Simulation summary

amorphous oxide with a metal composition of In:Ga:Zn = 2:3:1, O atom (neighbours Ga at 1.86 Å (which has 4 O), Ga at 2.04 Å (4 O), Zn at 2.13 Å (4 O), In at 2.20 Å (6 O); 2.71 Å from the defect) at an O vacancy holding two H (charge 0; as two H on metals; the missing O was bonded to 1 In and 2 Ga; nearest metals Ga at 1.8 Å, In at 2.1 Å, Ga at 2.5 Å, Zn at 3.3 Å and Ga at 3.4 Å) by LAK ΔSCF on r2SCAN geometries (remark: not checked against measurements; a learned potential made the glass) -> O 1s core-level binding energy shift relative to the O average in the defect-free film 0.05 eV
vacancy-compensated Zn-doped Hf0.5Zr0.5O2 (monoclinic, P21/c) with 3.12% Zn on cation sites and 1.56% vacancies on O sites, stress-free, one quasi-random Zr16Hf15ZnO63 cell by DFT (LDA) (remark: not checked against measurements) -> short lattice constant of the pseudocubic cell 5.072 Å, intermediate edge length of the pseudocubic cell 5.151 Å, long-axis lattice parameter of the pseudocubic cell 5.233 Å
methylated amorphous SiO2 (a model of SiOCH), with 2.8 Si-CH3 and 1.4 OH per nm², reaction O-H* + SiMe(NMe2)3 → O-SiMe(NMe2)2* + HNMe2 (SiMe(NMe2)3 = tris(dimethylamino)(methyl)silane), 1.45 nm² cell, gas at 10 Pa by transition-state theory on optB88-vdW//r2SCAN+rVV10 (remark: r2SCAN+rVV10 missed its lab check on sticking probabilities; one patch of a glass that a learned potential made; the slab may have a lower form) -> k_B T² d ln k/dT for the reaction from the adsorbed state at 250 °C 0.60 eV, lg(k/s⁻¹) for the reaction starting from the adsorbed state, 250 °C 4.8, log10(k_rev/s⁻¹) at 250 °C -2.1, lg of the reactive collision probability at the surface at 250 °C -4.2
gaseous MnO3, name: manganese trioxide by ωB97X-D3(BJ) -> zero-point vibrational energy 0.239 eV